| formula | symmetry | case | experiment | functional | remark | result |
|---|---|---|---|---|---|---|
| tetragonal PtPd$_9$Bi$_2$ | #123 | - | - | DFT-HSE06 | - | density of electronic states g(E) within roughly 0.4 eV on either side of the Fermi level 0.518 states/eV per atom |
| tetragonal Fe2B | I4/mcm | As substituting for Fe, 1 in 16 | - | r²SCAN+rVV10 | - | density of electronic states g(E) within roughly 0.4 eV on either side of the Fermi level 0.502 states/eV per atom; spin polarisation of the electronic states near the Fermi level -42.33 %; total spin magnetic moment of the cell 33.13 μ_B; largest single-site spin moment (m$_{max}$) 2.549 μ_B |
| CoCu3In6 | P3m1 | neutral Co interstitial, 30-atom cell | - | DFT-r2SCAN | - | density of electronic states g(E) within roughly 0.4 eV on either side of the Fermi level 0.318 states/eV per atom; spin polarisation of the electronic states near the Fermi level -6.75 %; total spin magnetic moment of the cell 2.865 μ_B; largest single-site spin moment (m$_{max}$) 1.507 μ_B |
| orthorhombic PdPS | #60 | 2D sheet, 1 ML | - | r²SCAN+D3(BJ) | - | cleavage energy 0.55 J/m^2 |
| monoclinic Y$_2$Sc$_2$AlN$_5$(100) | #12 | 18.8-Å-thick slab | - | DFT-HSE06 | - | valence band maximum below the vacuum level 2.94 eV |
| tetragonal Pb$_4$GeSe$_5$(100) | #79 | 9.5-Å-thick slab | - | DFT-r2SCAN | - | ⟨d$_{NN}$⟩ 2.731 angstrom; z$_{max}$ − z$_{min}$ of the slab's atomic positions 8.568 angstrom; shortest interatomic distance d$_{min}$ 2.435 angstrom |
| monoclinic Tl$_4$SiS$_4$ | #9 | Tl-site Cd (CdTl) (site 1 of 4), 6.25% Cd-doped | undoped Tl4SiS4 (phase not stated): band gap = 2.2 eV | DFT-HSE06 | - | calculated maximum bandgap in the neighbourhood of the Fermi energy 1.154 eV; calculated ε(lowest unoccupied) − ε(highest occupied) 0.725 eV; total spin magnetic moment of the cell 1 μ_B; largest single-site spin moment (m$_{max}$) 0.159 μ_B |
| cubic PdCuZnAl(110) | #216 | 6.3-Å-thick slab | - | BEEF-vdW | doubtful: the k-mesh, or the interpolation on it, may be too coarse | workfunction 4.87 eV |
| cubic MgSc$_2$In | #225 | Mg-site Zn (ZnMg), 1 out of 8 | - | DFT-r2SCAN | - | a-axis length 7.072 angstrom; average distance from the dopant site to its 8 nearest neighbors 2.953 angstrom; relative change in mean atomic volume -1.043 % |
| tetragonal V$_2$MoAu(001) | #129 | 12.3-Å-thick slab | - | DFT-HSE06 | doubtful: it includes the strain energy of another functional's geometry | E$_{surf}$ 1.29 J/m^2 |
| tetragonal YFe$_2$GeP(100) | #107 | 3.9-Å-thick slab | - | DFT-HSE06 | - | calculated bandgap 0.00 eV |
| orthorhombic Ni$_2$CuAl$_4$(010) | #38 | 5.5-Å-thick slab | - | r²SCAN+rVV10 | doubtful: the cells may differ in a second way, such as a distortion that only some of them made, so their differences needn't come from the stated change | workfunction 4.24 eV |
| Na2YAgI6 | R3 | neutral I vacancy (4-fold site), 30-atom cell | - | DFT-PBEsol | - | calculated maximum bandgap in the neighbourhood of the Fermi energy 1.537 eV; calculated ε(lowest unoccupied) − ε(highest occupied) 0.271 eV |
| BPSe4 | I-4 | (100) surface, 5.6 Å film | - | DFT-r2SCAN | - | valence band maximum below the vacuum level 5.90 eV |
| hexagonal HfZrMoN$_3$ | #187 | - | - | r²SCAN+SOC | - | density of electronic states g(E) within roughly 0.4 eV on either side of the Fermi level 0.521 states/eV per atom |
| orthorhombic Ti$_2$TaAl$_9$ | #69 | - | - | DFT-r2SCAN | - | a-axis length 5.407 angstrom; b 8.555 angstrom; lattice constant c 16.22 angstrom |
| Sn2Ge3Si3 | Amm2 | As substituting for Sn, 1 in 8 | - | DFT-HSE06 | doubtful: it includes the strain energy of another functional's geometry | energy of substitution 0.46 eV |
| orthorhombic W$_6$PCl$_{17}$ | #44 | neutral Cl-site vacancy (VCl) (site 2 of 8), 24-atom supercell | - | r²SCAN+D3(BJ) | - | average outward displacement of the defect's nearest neighbors 0.074 angstrom; greatest distance moved by any host atom 0.175 angstrom |
| trigonal MoCrC$_2$ | #164 | - | - | DFT-PBEsol | - | density of electronic states g(E) within roughly 0.4 eV on either side of the Fermi level 0.476 states/eV per atom |
| tetragonal Pb$_4$MgTe$_2$SSe$_2$ | #107 | - | - | DFT-HSE06 | - | a-axis length 4.417 angstrom; lattice constant c 30.76 angstrom; crystal density 7.183 g/cm3; ⟨d$_{NN}$⟩ 2.849 angstrom; ⟨d$_{NN}$⟩ for S 2.802 angstrom; ⟨d$_{NN}$⟩ for Te 2.996 angstrom |
| rhombohedral Y$_5$P$_4$Sb(11-20) | #166 | 6.0-Å-thick slab | - | DFT-r2SCAN | - | E$_{surf}$ 1.55 J/m^2 |
| Pd4CrCu11 | Pmmm | middle pair | - | DFT-PBEsol | - | density of electronic states g(E) within roughly 0.4 eV on either side of the Fermi level 0.462 states/eV per atom; spin polarisation of the electronic states near the Fermi level 34.46 %; total spin magnetic moment of the cell 6.695 μ_B; largest single-site spin moment (m$_{max}$) 2.960 μ_B; pair association energy (negative favors association) -0.062 eV |
| rhombohedral Mg$_2$Zn$_3$S$_3$Te$_2$ | #160 | - | - | r²SCAN+SOC | doubtful: it includes the strain energy of another functional's geometry | enthalpy of formation -1.03 eV atom⁻¹ |
| hexagonal ScRh$_6$As$_4$ | #187 | neutral As-site vacancy (VAs) (6-fold site), 33-atom supercell | - | DFT (LDA) | doubtful: the average over energy may be far from the value at the Fermi level itself, and can even change the other way | density of electronic states g(E) within roughly 0.4 eV on either side of the Fermi level 0.521 states/eV per atom |
| MgZn2S3 | P31m | P substituting for S (next to 4 Zn), 1 in 18 | - | DFT-HSE06 | - | calculated maximum bandgap in the neighbourhood of the Fermi energy 2.965 eV; calculated ε(lowest unoccupied) − ε(highest occupied) 0.000 eV; total spin magnetic moment of the cell 1 μ_B; largest single-site spin moment (m$_{max}$) 0.242 μ_B |
| Zr$_2$TiS$_3$Se$_3$ | - | Zr-site Ta (TaZr) (next to 3 S and 3 Se) in a sheet, 1 out of 6 | - | DFT-HSE06 | doubtful | workfunction 5.22 eV |
| Zr2Ti3N5 | Immm | (010) surface, 8.8 Å film | - | HISS | - | density of electronic states g(E) within roughly 0.2 eV on either side of the Fermi level 0.449 states/eV per atom |
| orthorhombic Ca$_2$SnS$_4$ | #55 | neutral Sn-site vacancy (VSn), 28-atom supercell, referenced to the pure elements | - | DFT-PBEsol | doubtful | E$_f$ 6.24 eV |
| tetragonal Ba$_3$Tb$_2$O$_5$Cl$_2$ | #139 | Tb-site Lu (LuTb), 1 out of 4 | - | DFT-PBEsol | - | a-axis length 4.380 angstrom; lattice constant c 24.66 angstrom; average distance from the dopant site to its 5 nearest neighbors 2.158 angstrom; relative change in mean atomic volume -1.109 % |
| monoclinic Zr$_2$S$_3$ | #12 | - | - | DFT-r2SCAN | - | density of electronic states g(E) within roughly 0.2 eV on either side of the Fermi level 0.472 states/eV per atom |
| orthorhombic IrRh(001) | #59 | 10.8-Å-thick slab | - | DFT (LDA) | - | E$_{surf}$ 3.22 J/m^2 |
| rhombohedral Y$_2$SiSe(11-20) | #166 | 6.1-Å-thick slab | - | r²SCAN+rVV10 | - | workfunction 3.71 eV |